r²SCAN, for the best-conducting or the mean polarisation gives cubic perovskite strontium molybdate(IV) a ħω_p of the lowest plasmon (most conductive polarisation or polarisation average) of 2.50 eV.

r²SCAN predicts that LaPtGe2 [Immm] has a net magnetization of 0.00 μB/atom.

r²SCAN predicts that Ta5GaSn2 [No. 140] has a spectral width of the hyperbolic region of 0.00 eV, a metric chroma (C*) of 3, a lightness in CIE L*a*b* colour space of 76, an a* of 2, a CIE b* of 2 and a minimum plasma frequency over polarization directions of 2.59 eV.

r²SCANh predicts that Mg2ZnP2 [P3m1] has a net magnetization of 0.00 μB/atom.

G₀W₀@r²SCAN, with spin-orbit coupling where it matters, at 300 K predicts that ScSbS3 [No. 160] has a m*_DOS (holes, G0W0) of 1.61 m_e.

r²SCAN predicts that C15 UMn2 has a G-modulus of 66 GPa and a tensile modulus of 150 GPa.

a learned potential, Reuss's bound at 300 K, on a structure that the potential relaxed and DFT didn't predicts that palladium aluminate (PdAl2O4) [No. 122] has a Reuss bulk modulus at 300 K from a machine-learning interatomic potential of 130.1 GPa.

r²SCAN gives magnesium tungstate (MgWO4) [No. 2] a G-modulus of 17 GPa and a tensile modulus of 38 GPa.

Boltzmann equation in r²SCAN predicts that K2HgGeTe4 [No. 121] (temperature: 300) has an isotropic average of the lattice thermal conductivity tensor at 300 K (Boltzmann transport, r2SCAN meta-GGA) of 0.59 W/mK, a lattice contribution to the thermal conductivity along the least conducting axis at 300 K, calculated by solving the BTE with the r²SCAN functional of 0.41 W/mK, a ratio of maximum to minimum directional lattice thermal conductivity at 300 K from the Boltzmann transport equation with the r2SCAN functional of 2.34, a mean fractional phonon linewidth ⟨Γ/ω⟩ at T = 300 K from r²SCAN of 6.0 % and a wave-like tunneling fraction of the lattice thermal conductivity at 300 K calculated with r2SCAN of 16 %.

r²SCAN predicts that GaGe2Si2As [No. 156] has a compression modulus of 79 GPa.

r²SCAN+rVV10 predicts that NaBiCl4 [P2/c] has a density of 3.75 g/cm³, an energy above the convex hull of competing phases of 6 meV atom⁻¹ and an atomisation energy per atom of 3.00 eV/atom.

HSE06 predicts that NaVMoO6 [No. 1] has a calculated minimum vertical gap between the valence and conduction bands of 3.23 eV.

r²SCAN+rVV10 gives the (113) face of Cs4HgCdSn2 [No. 84] a surface energy γ of 0.37 J m⁻².

r²SCAN+rVV10 gives W4B4Se11S [P-3m1] a net magnetization of 0.00 μB/atom.

r²SCAN predicts that Ag3TaSe4 [No. 215] (temperature: 900, carriers: electrons, doping: 19) has an AMSET electron mobility along the second-best axis at 900 K of 4 cm²/(V s), a polar optical phonon (POP) fraction of intrinsic electron scattering at 900 K of 64 %, an intrinsic electron–polar-phonon scattering rate at 900 K of 115.0 per ps, an AMSET carrier mobility at an n-type doping level of 10¹⁹ cm⁻³ and T = 900 K of 3 cm²/(V s), a σ (AMSET, ne = 10¹⁹ cm⁻³, T = 900 K) of 5 S/cm and an AMSET power factor at 900 K and optimal electron doping along the most favourable axis of 7.1 μW/(cm K²).

HSE06 predicts that Al2Nb6O11 [P-3m1] has a ΔEf of -2.61 eV/atom.